Computed values

clean Ru(0001), reaction WCl5 → WCl4* + Cl* (dissociative adsorption), A = 1.01 nm² per surface cell; r²SCAN+rVV10; net charge of the reacting Ru atom from Bader analysis of the transition state 0.10 e; net charge of the reacting W atom from Bader analysis of the transition state 1.61 e; net charge of the reacting Cl atom from Bader analysis of the transition state -0.50 e